We ran hybrid DFT (HSE06) on NaScCl4 (Pbcn) and found that its computed smallest direct band-gap energy Eg,dir is 5.41 eV. When Mg3HgTe4 (P-43m) is calculated with r2SCAN0, the optical dielectric constant is 5.72, the wavenumber of the lowest optical phonon at the Γ point is 36 cm-1 and the maximum zone-center phonon frequency with LO-TO splitting is 289 cm-1. When HgBeTe2 (I-42d) is calculated with AMSET without the carriers' screening of phonons (r2SCAN's bands fitted to HSE06's, with spin-orbit coupling), the μp at 300 K from AMSET is 53 cm2/V·s, the maximum p-type power factor at 300 K from AMSET is 7.2 μW/(cm K²), the Seebeck coefficient calculated with AMSET at 300 K and a hole concentration of 10¹⁹ cm⁻³ is 261 μV/K, the peak p-type ZT at 300 K with an assumed lattice thermal conductivity is 0.18, the second-best-axis μp at 300 K computed with AMSET is 51 cm2/V·s and the polar optical phonon scattering rate of holes in the pure crystal at 300 K is 71.8 per ps. When Ni4BeZn3 (P4/mmm) is calculated with DFT (r2SCAN), the magnetization M is 0.00 μB/atom. When CuHg2BS4 (I-42m) is calculated with r2SCAN+D4, the magnetization M is 0.00 μB/atom. We ran Boltzmann equation in the hybrid HSE06, with Cu's mass set to 127.1 on RbGd2CuS4 (Cmcm) (temperature: 300, mass of: Cu, mass: 127.1) (remark: without scattering by spins) and found that its b-axis lattice thermal conductivity κ_lat at 300 K with mass substitution on one element (HSE06, phonon BTE) is 1.79 W/(m·K) and its lattice thermal conductivity along the c axis at 300 K (BTE, HSE06) with the atomic mass of one element altered is 2.12 W/(m·K). When tin(IV) fluoride (I4/mmm) (element: F, site: F2) is calculated with the Bethe-Salpeter equation for an X-ray absorption spectrum (on r2SCAN's bands) (remark: at one of F's 2 sites), the BSE absorption cross-section at the first F K-edge peak is 1.82 Mb. When AgZnInTe3 (Cm) is calculated with hybrid DFT (HSE06), the computed smallest direct band-gap energy Eg,dir is 0.97 eV and the bandgap calculated with spin–orbit coupling (SOC) is 0.81 eV.